First-principles data

isolated HfO2(101) slab of 6 cation layers cleaved from the bulk polar orthorhombic Pmn21 phase, a × b × c = 3.4 × 5.1 × 3.8 Å for indexing, each face covered with 2 H2O per 26 Å² surface cell, faces identified by the polarization of the as-cut slab | r2SCAN+rVV10 (remark: not checked against measurements; the film left that phase as it relaxed, and what it became depends on the search) | effective coordination number in cation layer 1 (counted from the polarization's positive face): 6.8 | effective coordination number in cation layer 2 (counted from the polarization's positive face): 6.8 | effective coordination number in cation layer 3 (counted from the polarization's positive face): 6.8 | effective coordination number in cation layer 4 (counted from the polarization's positive face): 6.8 | effective coordination number in cation layer 5 (counted from the polarization's positive face): 6.8 | effective coordination number in cation layer 6 (counted from the polarization's positive face): 6.8
10-cation-layer α-Ga2O3(10-10) slab (corundum, R-3c) in vacuum, reference cell for hkl: 5.0 × 5.0 × 13.4 Å, adsorbate loading per face: 7 H2O per 67 Å² | r2SCAN+rVV10 (remark: not checked against measurements; some molecules are loosely bound and turn easily; sensitive to the arrangement of H) | effective coordination number in cation layer 1 (counted from the face with the higher vacuum level): 5.7 | effective coordination number in cation layer 2 (counted from the face with the higher vacuum level): 5.7 | effective coordination number in cation layer 3 (counted from the face with the higher vacuum level): 5.7 | effective coordination number in cation layer 4 (counted from the face with the higher vacuum level): 5.7 | effective coordination number in cation layer 5 (counted from the face with the higher vacuum level): 5.7 | effective coordination number in cation layer 6 (counted from the face with the higher vacuum level): 5.7
free-standing rutile (P42/mnm) SnO2(100) slab with 6 cation layers, 2×1 cell (30 Å²), 2 O on each side, each exchanged for 2 F | r2SCAN+rVV10 (remark: not checked against measurements) | effective coordination number in cation layer 1 (counted from the surface, mean of both faces): 5.8 | effective coordination number in cation layer 2 (counted from the surface, mean of both faces): 6.0 | effective coordination number in cation layer 3 (counted from the surface, mean of both faces): 6.0